DFT results

kingstonite (Rh3S4) (space group C2/m), r2SCAN structure, axes c < a < b
functional: PBEsol + Boltzmann transport with a constant relaxation time
remark: the same calculation in r2SCAN missed its lab check on Hall coefficients for a constant mean free path; the mean Hall coefficient's sign depends on the scattering that is assumed
ordinary R_H at 295 K (low-field limit, directional average, negative if electron-like): -0.516 ×10⁻¹⁰ m³/C

YRu4Sn6 (space group I-42m), r2SCAN structure
functional: r2SCAN + Boltzmann transport with a constant mean free path
remark: this method missed its lab check
low-field Hall coefficient R_0 for H ∥ a at T = 295 K: 3.31 ×10⁻¹⁰ m³/C
ordinary weak-field Hall coefficient at 295 K with the field along the c axis (negative for electron-like carriers): 8.38 ×10⁻¹⁰ m³/C
ordinary R_H at 295 K (low-field limit, directional average, negative if electron-like): 5.00 ×10⁻¹⁰ m³/C

Ca5Pd2 (space group C2/c), r2SCAN-relaxed structure, b < c < a
functional: HSE06 + Boltzmann transport with a constant relaxation time
remark: the same calculation in r2SCAN missed its lab check on Hall coefficients for a constant mean free path
ordinary R_H at 295 K (low-field limit, directional average, negative if electron-like): -3.59 ×10⁻¹⁰ m³/C

HfNiSi (space group Pnma), r2SCAN cell and atomic positions, with c > a > b
functional: LAK + Boltzmann transport with a constant relaxation time
remark: the same calculation in r2SCAN missed its lab check on Hall coefficients for a constant mean free path; a component's sign depends on the scattering that is assumed
low-field Hall coefficient R_0 for H ∥ a at T = 295 K: -178 ×10⁻¹⁰ m³/C
ordinary low-field Hall coefficient R_H for B ∥ b at 295 K (negative for electrons): 35.2 ×10⁻¹⁰ m³/C
ordinary weak-field Hall coefficient at 295 K with the field along the c axis (negative for electron-like carriers): 86.4 ×10⁻¹⁰ m³/C
ordinary R_H at 295 K (low-field limit, directional average, negative if electron-like): -18.8 ×10⁻¹⁰ m³/C

Pt5TlAs (space group P4/mmm), cell and coordinates from the r²SCAN meta-GGA
functional: HSE06 + Boltzmann transport with a constant mean free path
remark: the same calculation in r2SCAN missed its lab check; a component's sign depends on the scattering that is assumed
low-field Hall coefficient R_0 for H ∥ a at T = 295 K: -4.57 ×10⁻¹⁰ m³/C
ordinary weak-field Hall coefficient at 295 K with the field along the c axis (negative for electron-like carriers): 2.92 ×10⁻¹⁰ m³/C
ordinary R_H at 295 K (low-field limit, directional average, negative if electron-like): -2.08 ×10⁻¹⁰ m³/C

TaPt3 (space group P21/m), r2SCAN structure, axes a < b < c
functional: HSE06 + Boltzmann transport with a constant relaxation time
remark: the same calculation in r2SCAN missed its lab check on Hall coefficients for a constant mean free path; a component's sign depends on the scattering that is assumed; so anisotropic that a polycrystal's value can lie far from the mean
ordinary R_H at 295 K (low-field limit, directional average, negative if electron-like): 0.318 ×10⁻¹⁰ m³/C

LaRh2P2 (space group P4/nmm), cell and coordinates from the r²SCAN meta-GGA
functional: PBEsol + Boltzmann transport with a constant relaxation time
remark: the same calculation in r2SCAN missed its lab check on Hall coefficients for a constant mean free path; so anisotropic that a polycrystal's value can lie far from the mean
low-field Hall coefficient R_0 for H ∥ a at T = 295 K: 4.35 ×10⁻¹⁰ m³/C
ordinary weak-field Hall coefficient at 295 K with the field along the c axis (negative for electron-like carriers): 3.67 ×10⁻¹⁰ m³/C
ordinary R_H at 295 K (low-field limit, directional average, negative if electron-like): 4.12 ×10⁻¹⁰ m³/C

PdGa (space group P213), r2SCAN structure
functional: PBEsol + Boltzmann transport with a constant mean free path
remark: the same calculation in r2SCAN missed its lab check
weak-field ordinary Hall coefficient at 295 K: 6.29 ×10⁻¹⁰ m³/C

LuNiAl (space group P-62m), cell and coordinates from the r²SCAN meta-GGA
functional: PBEsol + Boltzmann transport with a constant mean free path
remark: the same calculation in r2SCAN missed its lab check; a component's sign depends on the scattering that is assumed; so anisotropic that a polycrystal's value can lie far from the mean
low-field Hall coefficient R_0 for H ∥ a at T = 295 K: 1.52 ×10⁻¹⁰ m³/C
ordinary weak-field Hall coefficient at 295 K with the field along the c axis (negative for electron-like carriers): 0.807 ×10⁻¹⁰ m³/C
ordinary R_H at 295 K (low-field limit, directional average, negative if electron-like): 1.28 ×10⁻¹⁰ m³/C

Pt3Ge (space group I4/mcm), r2SCAN structure
functional: r2SCAN + Boltzmann transport with a constant mean free path
remark: this method missed its lab check; the lattice has imaginary phonons at 295 K in one or more functionals; the bands' parts of the mean Hall coefficient nearly cancel, so unequal scattering could change even its sign
low-field Hall coefficient R_0 for H ∥ a at T = 295 K: 10.4 ×10⁻¹⁰ m³/C
ordinary weak-field Hall coefficient at 295 K with the field along the c axis (negative for electron-like carriers): -33.2 ×10⁻¹⁰ m³/C
ordinary R_H at 295 K (low-field limit, directional average, negative if electron-like): -4.13 ×10⁻¹⁰ m³/C

CrB4 (space group Pnnm), r2SCAN structure, axes c < a < b
functional: r2SCAN + Boltzmann transport with a constant relaxation time
remark: this method missed its lab check on Hall coefficients for a constant mean free path; so anisotropic that a polycrystal's value can lie far from the mean
low-field Hall coefficient R_0 for H ∥ a at T = 295 K: -2.67 ×10⁻¹⁰ m³/C
ordinary low-field Hall coefficient R_H for B ∥ b at 295 K (negative for electrons): -28.9 ×10⁻¹⁰ m³/C
ordinary weak-field Hall coefficient at 295 K with the field along the c axis (negative for electron-like carriers): 10.8 ×10⁻¹⁰ m³/C
ordinary R_H at 295 K (low-field limit, directional average, negative if electron-like): -6.93 ×10⁻¹⁰ m³/C

Zr5Ge3 (space group P63/mcm), r2SCAN structure
functional: LAK + Boltzmann transport with a constant mean free path
remark: the same calculation in r2SCAN missed its lab check
low-field Hall coefficient R_0 for H ∥ a at T = 295 K: -1.63 ×10⁻¹⁰ m³/C
ordinary weak-field Hall coefficient at 295 K with the field along the c axis (negative for electron-like carriers): 9.19 ×10⁻¹⁰ m³/C
ordinary R_H at 295 K (low-field limit, directional average, negative if electron-like): 1.98 ×10⁻¹⁰ m³/C